With PBEsol+D3, we obtain for a Bi substitutional on Se in famatinite-type Cu3AsSe4 (1 in 16) a N(E) within ~0.4 eV of EF of 0.421 states/eV per atom.
Calculations on monoclinic Sn2TaS3TeSe2 (space group Cm, monoclinic) with MS2 yield a theoretical band gap Eg of 0.00 eV.
With HSE06, we obtain for 3R-AgScO2 a V/N of 13.8 A^3/atom.
With r2SCAN+D3(BJ), we obtain for monoclinic BiSb3Se4Te2 (space group Cm, monoclinic) a V/N of 29.5 A^3/atom.
Calculations on a (10-10)-oriented surface of rhombohedral Hf2Te3 (hafnium telluride) (space group R-3, rhombohedral) (7.9 Å film) with r2SCAN yield a specific surface energy of 0.62 J/m2.
With HSEsol+SOC, we obtain for a (10-10)-oriented surface of hexagonal Ti6Bi2P (titanium bismuth phosphide) (space group P-62m, hexagonal) (18.8 Å film) (remark: doubtful: it includes the strain energy of another functional's geometry) a specific surface energy of 1.34 J/m2.
Calculations on a (1 0 0)-oriented surface of tetragonal Cs2MgBr4 (cesium magnesium bromide) (space group I4/mmm, tetragonal) (8.0 Å film) with HSE06 yield a theoretical band gap Eg of 4.27 eV.
Calculations on a (10-10)-oriented surface of delafossite PdRhO2 (3.5 Å film) with r2SCAN yield a N(E) within ~0.2 eV of EF of 0.938 states/eV per atom.
With rMS-RPBEl, we obtain for Ga substituting for Sn in MnCo2Sn (space group Fm-3m) (12.5% Ga) a N(E) within ~0.4 eV of EF of 0.476 states/eV per atom, a spin polarization ratio near the Fermi energy of 44.30 %, a total spin moment per cell of 39.5 μ_B and a largest local magnetic moment (spin contribution) of 3.355 μ_B.
With HSE06, we obtain for a Sn substitutional on Zn (site 1 of 5) in hexagonal CuZn15 intermetallic (space group P-6m2, hexagonal) (1 in 45) (remark: doubtful: it includes the strain energy of another functional's geometry) a substitution energy E_sub of 1.15 eV.
Calculations on a (100) film of HgZnS2 (mercury zinc sulfide) (about 10 Å thick (on the ordered crystal's own axes)) with HISS+SOC yield an ionisation energy of 6.75 eV.
Calculations on a (11-20)-oriented surface of hexagonal Zr4GeC2As (space group P-6m2, hexagonal) (6.7 Å film) with HSE03 yield a N(E) within ~0.2 eV of EF of 0.476 states/eV per atom.
With rev-vdW-DF2, we obtain for monoclinic Pb11SnAgCuNi6 (space group Pm, monoclinic) (remark: doubtful: it includes the strain energy of another functional's geometry) a formation energy from the elements of 0.10 eV/atom.
With r2SCAN, we obtain for monoclinic AgCu3Li4Sr4O8 (space group Pm, monoclinic) a hole effective mass (harmonic mean over directions) of 1.071 mₑ and an excess enthalpy over a mechanical mixture of P-4m2 SrLiCuO2 and P-4m2 SrLiAgO2 of -9.280 meV/atom.
With PBEsol, we obtain for a (11-20)-oriented surface of hexagonal CoNi5 intermetallic (space group P-6m2, hexagonal) (4.9 Å film) a mean distance to the closest neighbouring atom of 2.369 Å, a vertical distance between the film's topmost and bottommost nuclei of 3.502 Å and a minimum nearest-neighbour distance of 2.342 Å.
Calculations on tetragonal Si4CGe3 (space group I-42m, tetragonal) with SG4 (remark: doubtful: it includes the strain energy of another functional's geometry) yield a formation energy from the elements of 0.09 eV/atom.
With r2SCAN, we obtain for the (10-10) surface of RhAl2 (space group P-62m) (12.3 Å film) a mean distance to the closest neighbouring atom of 2.524 Å, a vertical distance between the film's topmost and bottommost nuclei of 10.78 Å and a minimum nearest-neighbour distance of 2.448 Å.
Calculations on Ca4In2O (space group I41/amd) with PBEsol yield a wavenumber of the lowest-lying optical phonon at the Brillouin zone centre (negative if imaginary) of 62.34 cm-1.
Calculations on a (0 1 0)-oriented surface of orthorhombic CoPS (space group Pmn2_1, orthorhombic) (8.7 Å film) with PBEsol yield a specific surface energy of 1.75 J/m2.
With r2SCAN, we obtain for a (1 0 0)-oriented surface of tetragonal PuOCl (space group P4/nmm, tetragonal) (7.9 Å film) a largest local magnetic moment (spin contribution) of 5.009 μ_B.
Calculations on a neutral vacancy on the Se sublattice in orthorhombic La2AsSe (space group Pmmn, orthorhombic) (32-atom cell) with HSE06 yield a N(E) within ~0.4 eV of EF of 0.343 states/eV per atom.
With r2SCAN, we obtain for rhombohedral Ti2NbMoC4 (titanium niobium molybdenum carbide) (space group R-3m, rhombohedral) a formation energy from the elements of -0.73 eV/atom.
With optPBE-vdW, we obtain for a (0 1 0)-oriented surface of orthorhombic RhPtGe2 (rhodium platinum germanide) (space group Pmn2_1, orthorhombic) (5.5 Å film) (remark: doubtful: it includes the strain energy of another functional's geometry) a specific surface energy of 1.72 J/m2.
With HISS, we obtain for the (001) surface of Ti2IrGe2 (space group C2/m) (8.4 Å film) a theoretical band gap Eg of 0.00 eV.